Calculated properties

Hf2FePdBi2 (#122) was studied in r2SCAN, where its density of states effective mass for electrons equals 0.37 m₀, its effective density of states at the conduction band edge at 300 K equals 5.6e+18 per cm³, its energy of the next conduction band above the lowest one equals 0.16 eV, its effective mass (holes) equals 1.6 m₀, its hole density-of-states effective mass equals 3.2 m₀ and its effective valence band density of states (300 K) equals 1.4e+20 per cm³.

C16H16ClNO2S (#2) was studied in r2SCAN+rVV10, where its density of states effective mass for electrons equals 6.4 m₀, its effective density of states at the conduction band edge at 300 K equals 4.1e+20 per cm³, its energy of the next conduction band above the lowest one equals 0.08 eV, its effective mass (holes) equals 26 m₀, its hole density-of-states effective mass equals 14 m₀ and its effective valence band density of states (300 K) equals 1.2e+21 per cm³.

MgScGaCl6 (#163) was studied in r2SCAN+rVV10, where its density of states effective mass for electrons equals 5.3 m₀, its effective density of states at the conduction band edge at 300 K equals 3.1e+20 per cm³, its energy of the next conduction band above the lowest one equals 0.00 eV, its effective mass (holes) equals 0.88 m₀, its hole density-of-states effective mass equals 0.86 m₀ and its effective valence band density of states (300 K) equals 2e+19 per cm³.

Within r2SCAN, Na3Tl(PO4)2 (#12) is found to have a density of states effective mass for electrons of 0.80 m₀, an effective density of states at the conduction band edge at 300 K of 1.8e+19 per cm³, an energy of the next conduction band above the lowest one of 4.24 eV, an effective mass (holes) of 2.3 m₀, a hole density-of-states effective mass of 2.4 m₀ and an effective valence band density of states (300 K) of 9.5e+19 per cm³.

Within r2SCAN+rVV10, RbKP3 (#69) is found to have a density of states effective mass for electrons of 1.1 m₀, an effective density of states at the conduction band edge at 300 K of 2.7e+19 per cm³, an energy of the next conduction band above the lowest one of 0.26 eV, an effective mass (holes) of 0.75 m₀, a hole density-of-states effective mass of 0.77 m₀ and an effective valence band density of states (300 K) of 1.7e+19 per cm³.

Lu6Ge4O17 (P2/c) was studied in r2SCAN, where its density of states effective mass for electrons equals 0.42 m₀, its effective density of states at the conduction band edge at 300 K equals 6.9e+18 per cm³, its energy of the next conduction band above the lowest one equals 1.38 eV, its effective mass (holes) equals 3.2 m₀, its hole density-of-states effective mass equals 6.2 m₀ and its effective valence band density of states (300 K) equals 3.9e+20 per cm³.

Within r2SCAN, AgCuGaF6 (#15) is found to have a density of states effective mass for electrons of 21 m₀, an effective density of states at the conduction band edge at 300 K of 2.3e+21 per cm³, an E(next same-spin CB) − E(lowest CB) of 1.60 eV, an effective mass (holes) of 6.6 m₀, a hole density-of-states effective mass of 7.7 m₀ and an effective valence band density of states (300 K) of 5.3e+20 per cm³.

Within r2SCAN+rVV10, LiPF (#164) is found to have a density of states effective mass for electrons of 4.6 m₀, an effective density of states at the conduction band edge at 300 K of 2.5e+20 per cm³, an energy of the next conduction band above the lowest one of 1.46 eV, an effective mass (holes) of 2.9 m₀, a hole density-of-states effective mass of 15 m₀ and an effective valence band density of states (300 K) of 1.4e+21 per cm³.

Ba2Si5N8 (#31) was studied in r2SCAN, where its density of states effective mass for electrons equals 2.4 m₀, its effective density of states at the conduction band edge at 300 K equals 9.6e+19 per cm³, its energy of the next conduction band above the lowest one equals 0.17 eV, its effective mass (holes) equals 2.1 m₀, its hole density-of-states effective mass equals 5.3 m₀ and its effective valence band density of states (300 K) equals 3.1e+20 per cm³.

Within r2SCAN+rVV10, NaAuThSe3 (Cmcm) is found to have a density of states effective mass for electrons of 0.26 m₀, an effective density of states at the conduction band edge at 300 K of 3.3e+18 per cm³, an energy of the next conduction band above the lowest one of 0.53 eV, an effective mass (holes) of 0.87 m₀, a hole density-of-states effective mass of 2.2 m₀ and an effective valence band density of states (300 K) of 8.5e+19 per cm³.

Within r2SCAN+rVV10, Ca2SI2 (#166) is found to have a density of states effective mass for electrons of 2.6 m₀, an effective density of states at the conduction band edge at 300 K of 1.1e+20 per cm³, an energy of the next conduction band above the lowest one of 1.67 eV, an effective mass (holes) of 1.0 m₀, a hole density-of-states effective mass of 1.9 m₀ and an effective valence band density of states (300 K) of 6.5e+19 per cm³.

Within r2SCAN+rVV10, K2Y2NpSe6 (#12) is found to have a density of states effective mass for electrons of 6.4 m₀, an effective density of states at the conduction band edge at 300 K of 4.1e+20 per cm³, an E(next same-spin CB) − E(lowest CB) of 0.00 eV, an effective mass (holes) of 6.9 m₀, a hole density-of-states effective mass of 9.1 m₀ and an effective valence band density of states (300 K) of 6.9e+20 per cm³.

CH5FO4PSc (#19) was studied in r2SCAN+rVV10, where its density of states effective mass for electrons equals 13 m₀, its effective density of states at the conduction band edge at 300 K equals 1.2e+21 per cm³, its energy of the next conduction band above the lowest one equals 0.00 eV, its effective mass (holes) equals 5.4 m₀, its hole density-of-states effective mass equals 5.6 m₀ and its effective valence band density of states (300 K) equals 3.3e+20 per cm³.

Tl2HgPaBr6 (#1) was studied in r2SCAN+rVV10, where its density of states effective mass for electrons equals 5.0 m₀, its effective density of states at the conduction band edge at 300 K equals 2.8e+20 per cm³, its E(next same-spin CB) − E(lowest CB) equals 0.02 eV, its E_CBM(opposite spin) − E_CBM equals 0.41 eV, its hole density-of-states effective mass equals 18 m₀ and its effective valence band density of states (300 K) equals 1.8e+21 per cm³.

Fr2NpCl6 (#225) was studied in r2SCAN+rVV10, where its density of states effective mass for electrons equals 8.2 m₀, its effective density of states at the conduction band edge at 300 K equals 5.9e+20 per cm³, its E(next same-spin CB) − E(lowest CB) equals 0.00 eV, its E_CBM(opposite spin) − E_CBM equals 0.49 eV, its effective mass (holes) equals 20 m₀ and its hole density-of-states effective mass equals 12 m₀.

CaCu2F12 (#115) was studied in r2SCAN+rVV10, where its density of states effective mass for electrons equals 1.1 m₀, its effective density of states at the conduction band edge at 300 K equals 3e+19 per cm³, its energy of the next conduction band above the lowest one equals 0.00 eV, its effective mass (holes) equals 4.4 m₀, its hole density-of-states effective mass equals 13 m₀ and its effective valence band density of states (300 K) equals 1.1e+21 per cm³.

Within r2SCAN, Rb8Ga5H15 (#203) is found to have a density of states effective mass for electrons of 4.6 m₀, an effective density of states at the conduction band edge at 300 K of 2.5e+20 per cm³, an energy of the next conduction band above the lowest one of 0.00 eV, an effective mass (holes) of 11 m₀, a hole density-of-states effective mass of 14 m₀ and an effective valence band density of states (300 K) of 1.3e+21 per cm³.

K4CrPu3S8 (#166) was studied in r2SCAN+rVV10, where its density of states effective mass for electrons equals 2.0 m₀, its effective density of states at the conduction band edge at 300 K equals 7e+19 per cm³, its E(next same-spin CB) − E(lowest CB) equals 0.23 eV, its E_CBM(opposite spin) − E_CBM equals 1.05 eV, its hole density-of-states effective mass equals 16 m₀ and its effective valence band density of states (300 K) equals 1.6e+21 per cm³.

Sr2MnTaO6 (C2/m) was studied in r2SCAN+U, where its density of states effective mass for electrons equals 1.7 m₀, its effective density of states at the conduction band edge at 300 K equals 5.7e+19 per cm³, its E(next same-spin CB) − E(lowest CB) equals 0.55 eV, its effective mass (holes) equals 1.4 m₀, its hole density-of-states effective mass equals 2.2 m₀ and its effective valence band density of states (300 K) equals 8.4e+19 per cm³.

Within r2SCAN+rVV10, BaBiCuTe3 (#11) is found to have a density of states effective mass for electrons of 0.45 m₀, an effective density of states at the conduction band edge at 300 K of 7.6e+18 per cm³, an energy of the next conduction band above the lowest one of 0.20 eV, an effective mass (holes) of 0.92 m₀, a hole density-of-states effective mass of 3.3 m₀ and an effective valence band density of states (300 K) of 1.5e+20 per cm³.

Within r2SCAN+rVV10, WOBr4 (tungsten(VI) oxytetrabromide) (#87) is found to have a density of states effective mass for electrons of 1.4 m₀, an effective density of states at the conduction band edge at 300 K of 4e+19 per cm³, an energy of the next conduction band above the lowest one of 0.18 eV, an effective mass (holes) of 1.4 m₀, a hole density-of-states effective mass of 3.4 m₀ and an effective valence band density of states (300 K) of 1.6e+20 per cm³.

Within r2SCAN+rVV10, C18H10FeN4 (#2) is found to have a density of states effective mass for electrons of 11 m₀, an effective density of states at the conduction band edge at 300 K of 9e+20 per cm³, an energy of the next conduction band above the lowest one of 0.01 eV, a hole density-of-states effective mass of 25 m₀, an effective valence band density of states (300 K) of 3.2e+21 per cm³ and an energy offset between the first and second valence bands of 0.01 eV.

Na2Nb4O11 (#9) was studied in r2SCAN, where its density of states effective mass for electrons equals 2.1 m₀, its effective density of states at the conduction band edge at 300 K equals 7.9e+19 per cm³, its energy of the next conduction band above the lowest one equals 0.10 eV, its effective mass (holes) equals 4.0 m₀, its hole density-of-states effective mass equals 4.7 m₀ and its effective valence band density of states (300 K) equals 2.6e+20 per cm³.

Within r2SCAN+rVV10, Rb2CrVS4 (#15) is found to have a density of states effective mass for electrons of 8.4 m₀, an effective density of states at the conduction band edge at 300 K of 6.2e+20 per cm³, an E(next same-spin CB) − E(lowest CB) of 0.01 eV, an effective mass (holes) of 37 m₀, a hole density-of-states effective mass of 13 m₀ and an effective valence band density of states (300 K) of 1.1e+21 per cm³.